Calculated properties

## B3 AlSb, Nb_Al
r2SCAN+rVV10 results
Bader charge of the Nb atom (defect charge +1): 1.08 e
Bader charge of the Nb atom (defect charge 0): 0.99 e
Bader charge of the Nb atom (defect charge -1): 0.77 e
Bader charge of the Nb atom (defect charge -2): 0.46 e